{"compound": "CaMgRh2C2", "space_group": "Fmmm", "method": "AM05", "volume per atom [Å3/atom]": 14.7}
{"compound": "Li2MgCdSb2", "space_group": "P-4m2, tetragonal", "method": "PBEsol", "volume per atom [Å3/atom]": 24.0}
{"compound": "Ti4TaV3C4", "space_group": "R3m, rhombohedral", "method": "PBEsol", "volume per atom [Å3/atom]": 12.1}
{"compound": "Cs2Sn2BrCl5", "space_group": "Cm, monoclinic", "method": "r²SCAN+rVV10", "volume per atom [Å3/atom]": 33.1}
{"compound": "VWIrPt", "space_group": "Pmmm, orthorhombic", "method": "PET-OMat-S (machine-learned potential)", "volume per atom [Å3/atom]": 14.7}
{"compound": "W4Nb3", "space_group": "I4/mmm", "method": "mBEEF", "volume per atom [Å3/atom]": 16.2}
{"compound": "ordered Mg0.5Zn1.5Pt", "space_group": "Cmmm, orthorhombic", "method": "HSEsol", "volume per atom [Å3/atom]": 15.9}
{"compound": "NbMoSe3Te", "space_group": "P3m1", "method": "vdW-DF-cx", "volume per atom [Å3/atom]": 22.3}
{"compound": "Ba3MoO6", "space_group": "C2/m, monoclinic", "method": "PET-OMAD-S (machine-learned potential)", "volume per atom [Å3/atom]": 16.6}
{"compound": "K2Na2MgZn3P4", "space_group": "Fmm2", "system": "+3% uniaxial strain along [100]", "method": "MACE-MPA-0 (machine-learned potential)", "volume per atom [Å3/atom]": 22.3}
{"compound": "La2Ni3Sn", "space_group": "P-6m2, hexagonal", "method": "SevenNet-l3i5 (machine-learned potential)", "volume per atom [Å3/atom]": 21.6}
{"compound": "VIr2Rh", "space_group": "P4/mmm, tetragonal", "system": "-2% biaxial strain in the (110) plane", "method": "r²SCAN+SOC", "volume per atom [Å3/atom]": 13.3}